The point defect Fe_Hf in monoclinic HfO2 (charge +2, spin 3, about C1 symmetry, nucleus: O with 3 Hf at 2.14 to 2.21 Å, 2.91 Å from the atom with the most spin) was studied in DD-PBE0 on HSE06 geometries (remark: a lower, rearranged state exists), where its isotropic ¹⁷O HFCC equals -7.62 MHz, its anisotropic ¹⁷O hyperfine coupling constant b (A∥ = a + 2b) equals -19.7 MHz, its oxygen-17 quadrupole coupling constant (QCC) equals -12.4 MHz and its net unpaired spin inside the atomic Voronoi polyhedron equals 0.752 electrons.

Au on Si's site in α-quartz SiO2 (P3221) (charge -2, spin 1/2, about C1 symmetry, nucleus: O with 1 Si at 1.55 Å and 1 Au at 2.38 Å, 2.38 Å from the atom with the most spin) was studied in HSE06 hybrid DFT, where its isotropic ¹⁷O HFCC equals -31.2 MHz, its anisotropic ¹⁷O hyperfine coupling constant b (A∥ = a + 2b) equals -9.88 MHz, its oxygen-17 quadrupole coupling constant (QCC) equals -2.71 MHz, its EFG asymmetry (Vxx − Vyy)/Vzz equals 0.88, its net unpaired spin inside the atomic Voronoi polyhedron equals 0.058 electrons and its s-orbital spin population in the atom's PAW sphere equals 0.004 electrons.

Within HSE06 hybrid DFT, a V_Al-C_Al pair in α-Al2O3 (R-3c, #167) (charge -1, spin 1/2, about C1 symmetry, nucleus: O with 3 Al at 1.77 to 1.86 Å, 3.14 Å from the atom with the most spin) is found to have an isotropic ¹⁷O HFCC of -3.65 MHz, an anisotropic ¹⁷O hyperfine coupling constant b (A∥ = a + 2b) of -3.40 MHz, an oxygen-17 quadrupole coupling constant (QCC) of 2.59 MHz, an EFG asymmetry (Vxx − Vyy)/Vzz of 0.59, a net unpaired spin inside the atomic Voronoi polyhedron of 0.018 electrons and a s-orbital spin population in the atom's PAW sphere of 0.001 electrons.